First-principles data

| crystal | space group | case | theory | remark | result | expt. |
|---|---|---|---|---|---|---|
| TaCu | C2/m, no. 12 | +2% biaxial strain in the (010) plane | DFT (PBE) | - | density of states within about 0.2 eV of the Fermi level 0.750 states/eV per atom; energy relative to the unstrained cell 7.392 meV/atom; mean in-plane stress, positive in tension 3.669 GPa | - |
| Hg$_{3}$S$_{2}$Se | P3m1, no. 156 | - | PET-OMat-S (machine-learned potential) | - | lowest optical phonon at the zone centre (negative if imaginary) 22.52 cm⁻¹ | - |
| Zn$_{3}$SeTe$_{2}$ | I$\bar{4}$m2, no. 119 | +2.4% uniaxial strain along [001], other dimensions held | DFT-LDA | - | hole mass (harmonic mean over directions) 0.156 m_e | - |
| chalcopyrite AgGaS2 | I-42d | +2% biaxial strain in the (001) plane | DFT (PBE) | - | lattice constant a 5.900 Å; lattice constant c 10.38 Å; density 4.444 g/cm³; mean distance to the nearest neighbour 2.400 Å; shortest distance from Ga to its first shell of neighbours 2.337 Å; longest distance from Ga to its first shell of neighbours 2.337 Å | unstrained AgGaS2 (chalcopyrite, I-42d): a = 5.753, c = 10.28 Å, density 4.72 g/cm³ (X-ray) |
| W$_{4}$Se$_{7}$S | Cm, no. 8 | -3% biaxial strain in the (001) plane | PBE+D3(BJ) | - | calculated band gap 0.7 eV | - |
| K3TaO8 | I-42m | -0.75% biaxial strain in the (001) plane | DFT-LDA | - | mean electron mass 1.47 m_e | - |
| CdBe$_{2}$N$_{2}$ | P$\bar{3}$m1, no. 164 | - | PET-MAD-S 1.6 (machine-learned potential) | without LO-TO splitting | top optical phonon 698 cm-1 | - |
| tetragonal WO$_{3}$ | P4/ncc, no. 130 | +3% uniaxial strain along [110] | DFT (PBEsol) | doubtful | mean electron mass 0.24 m_e | unstrained WO3 (P21/c): electron mass 0.9 m_e (298 K, approximate value) |
| In$_{2}$TeSe | P4/mmm, no. 123 | - | DFT-LDA | - | energy of formation -0.1 eV/atom | - |
| MgCdGe$_{2}$O$_{4}$ | Pm, no. 6 | - | DFT (PBE) | - | calculated band gap 2.0 eV | - |
| LuYSc$_{2}$O$_{6}$ | P4/mmm, no. 123 | - | MACE-MPA-0 (machine-learned potential) | - | lowest optical phonon at the zone centre (negative if imaginary) -225.9 cm⁻¹ | - |
| zinc-blende SiSn | - | - | DFT (PBE) | - | calculated band gap 0.4 eV | - |